First-principles data

With HSE06, we obtain for a Co dopant on a Ge site in argutite (GeO2) (charge -2, spin 3/2, about D2h symmetry, nucleus: O with 2 Ge at 1.81 Å and 1 Co at 2.01 Å, 2.01 Å from the atom with the most spin, mean of 4 alike) a ¹⁷O principal hyperfine coupling constant (smallest in magnitude) of -14.7 MHz, a ¹⁷O principal hyperfine coupling constant (middle by magnitude) of -15.5 MHz, a ¹⁷O principal hyperfine coupling constant (largest in magnitude) of -23.2 MHz and a core contribution to the ¹⁷O Fermi contact term of 1.53 MHz.

With HSE06, we obtain for an Ag dopant on a Ga site in beta-Ga2O3 (C2/m, no. 12) (charge 0, spin 1, on the Ga site with 6 O at a mean 2.00 Å, about Cs symmetry, nucleus: O with 3 Ga at 1.87 to 2.08 Å and 1 Ag at 2.12 Å, 2.12 Å from the atom with the most spin) a ¹⁷O principal hyperfine coupling constant (smallest in magnitude) of -14.9 MHz, a ¹⁷O principal hyperfine coupling constant (middle by magnitude) of -14.9 MHz, a ¹⁷O principal hyperfine coupling constant (largest in magnitude) of -63.8 MHz and a core contribution to the ¹⁷O Fermi contact term of 13.6 MHz.

With HSE06, we obtain for an Al dopant on a Hf site paired with a W dopant on a Hf site in HfZrO4 (Pc, no. 7) (polar orthorhombic phase, Hf and Zr in alternate (001) planes, charge 0, spin 1/2, about C1 symmetry, nucleus: O with 1 W at 1.94 Å, 1 Zr at 2.21 Å and 1 Hf at 2.24 Å, 1.94 Å from the atom with the most spin) a ¹⁷O principal hyperfine coupling constant (smallest in magnitude) of 8.30 MHz, a ¹⁷O principal hyperfine coupling constant (middle by magnitude) of 10.2 MHz, a ¹⁷O principal hyperfine coupling constant (largest in magnitude) of -18.7 MHz and a core contribution to the ¹⁷O Fermi contact term of 5.09 MHz.

Calculations on a Zn dopant on an Al site paired with the Cu interstitial in alpha-Al2O3 (charge +1, spin 1/2, about C1 symmetry, nucleus: O with 3 Al at 1.86 to 2.07 Å, 1 Cu at 1.95 Å and 1 Zn at 2.13 Å, 1.95 Å from the atom with the most spin) with HSE06 yield a ¹⁷O principal hyperfine coupling constant (smallest in magnitude) of -19.4 MHz, a ¹⁷O principal hyperfine coupling constant (middle by magnitude) of -19.5 MHz, a ¹⁷O principal hyperfine coupling constant (largest in magnitude) of -65.5 MHz and a core contribution to the ¹⁷O Fermi contact term of 11.8 MHz.

Calculations on Ru on Ti's site in rutile TiO2 (P42/mnm) (charge +1, spin 3/2, about D2h symmetry, nucleus: O with 1 Ru at 1.96 Å and 2 Ti at 1.99 Å, 1.96 Å from the atom with the most spin, mean of 2 alike) with HSE06 yield a ¹⁷O principal hyperfine coupling constant (smallest in magnitude) of -0.48 MHz, a ¹⁷O principal hyperfine coupling constant (middle by magnitude) of 5.05 MHz, a ¹⁷O principal hyperfine coupling constant (largest in magnitude) of -5.96 MHz and a core contribution to the ¹⁷O Fermi contact term of 3.28 MHz.

Calculations on a Tc dopant on a Zr site in monoclinic ZrO2 (charge +1, spin 1, about C1 symmetry, nucleus: O with 1 Tc at 2.00 Å and 2 Zr at 2.10 to 2.11 Å, 2.0 Å from the atom with the most spin) with HSE06 yield a ¹⁷O principal hyperfine coupling constant (smallest in magnitude) of -1.70 MHz, a ¹⁷O principal hyperfine coupling constant (middle by magnitude) of 2.55 MHz, a ¹⁷O principal hyperfine coupling constant (largest in magnitude) of -8.23 MHz and a core contribution to the ¹⁷O Fermi contact term of 1.37 MHz.

With HSE06, we obtain for a Mg dopant on a Hf site paired with a Mg dopant on a Hf site in HfO2 (Pca21, no. 29) (charge -1, spin 1/2, about C1 symmetry, nucleus: O with 3 Hf at 2.12 to 2.21 Å and 1 Mg at 2.16 Å, 2.99 Å from the atom with the most spin) (remark: this charge is never the stable one; the electron may be partly the host's own) a ¹⁷O principal hyperfine coupling constant (smallest in magnitude) of 0.37 MHz, a ¹⁷O principal hyperfine coupling constant (middle by magnitude) of 0.42 MHz, a ¹⁷O principal hyperfine coupling constant (largest in magnitude) of -10.4 MHz and a core contribution to the ¹⁷O Fermi contact term of 2.71 MHz.

With HSE06, we obtain for a Mn dopant on a Ga site in InGaZnO4 (P2/m, no. 10) (Ga and Zn ordered in rows, charge -1, spin 5/2, about Cs symmetry, nucleus: O with 1 Ga at 1.84 Å, 2 Zn at 1.94 to 2.19 Å and 1 Mn at 2.07 Å, 2.07 Å from the atom with the most spin, mean of 2 alike) a ¹⁷O principal hyperfine coupling constant (smallest in magnitude) of -6.68 MHz, a ¹⁷O principal hyperfine coupling constant (middle by magnitude) of -6.97 MHz, a ¹⁷O principal hyperfine coupling constant (largest in magnitude) of -9.25 MHz and a core contribution to the ¹⁷O Fermi contact term of 0.90 MHz.

With HSE06, we obtain for S on O's site next to a vacancy of Si in α-quartz SiO2 (P3221) (charge +1, spin 1/2, about C1 symmetry, nucleus: O with 2 Si at 1.61 to 1.62 Å, 3.5 Å from the atom with the most spin) (remark: this charge is never the stable one) a ¹⁷O principal hyperfine coupling constant (smallest in magnitude) of -5.59 MHz, a ¹⁷O principal hyperfine coupling constant (middle by magnitude) of -5.62 MHz, a ¹⁷O principal hyperfine coupling constant (largest in magnitude) of -8.29 MHz and a core contribution to the ¹⁷O Fermi contact term of 0.45 MHz.

Calculations on a Li dopant on a Zn site paired with a missing O atom in zincite (ZnO) (charge 0, spin 1/2, about Cs symmetry, nucleus: O with 4 Zn at 1.94 to 1.99 Å, 1.94 Å from the atom with the most spin, mean of 2 alike, the higher in isotropic coupling's size of 2 such) with HSE06 (remark: this charge is never the stable one) yield a ¹⁷O principal hyperfine coupling constant (smallest in magnitude) of -21.0 MHz, a ¹⁷O principal hyperfine coupling constant (middle by magnitude) of -21.1 MHz, a ¹⁷O principal hyperfine coupling constant (largest in magnitude) of -36.5 MHz and a core contribution to the ¹⁷O Fermi contact term of 3.84 MHz.